CH2N6O2 (P-1)
functional: r2SCAN+rVV10
bulk modulus K: 16 GPa